When Sc2InGaN4 (P3m1) (uniaxially strained by -0.8% along [0001]) is calculated with MACE-MPA-0+D3(BJ) (machine-learned potential), the volume per atom is 13.7 Å^3/atom.
We ran GW (G0W0 from r²SCAN) on AgHfPO5 (C2/c) and found that its computed minimum direct band gap is 5.167 eV.